Compound; Symmetry; Case; Theory; Electronic DOS in a window of about ±0.4 eV centered on the Fermi energy [states/eV per atom]
Ca2Cu2Sr; P4/mbm; lanthanum replacing strontium, 1 in 6; HSE06; 0.586